DFT results

Measurements on GaN (P63mc) find an ionisation energy of 7.5 eV (p-type; sum of electron affinity and band gap). PBEsol gives the (110) surface of zinc-blende GaN (F-43m) (4.8 Å film) an IP of 5.62 eV. HSE06@PBE gives a (001) slab of Sr₂PdO₃ (Immm, orthorhombic) (t_film = 19.1 Å) an IP of 4.03 eV. optB88-vdW predicts that a freestanding sheet of BiSbTe₃ (P2/m, monoclinic) (1L) has an IP of 5.33 eV. r²SCAN+D3(BJ) gives a freestanding sheet of AgP₂BiSe₆ (R3̄, rhombohedral) (layer count 3) (remark: doubtful) an IP of 5.81 eV. PBEsol gives the (11-20) surface of LiAlS2 (P3m1) (7.5 Å film) an IP of 6.18 eV. r²SCAN predicts that a freestanding sheet of CrOBr has an IP of 5.90 eV. PBEsol gives a (100) slab of LiBeAs (P4/nmm, tetragonal) (t_film = 14.9 Å) an IP of 4.16 eV. PBE gives the (110) surface of monoclinic GaAlO3 (C2/m) (11.6 Å film) an IP of 5.81 eV.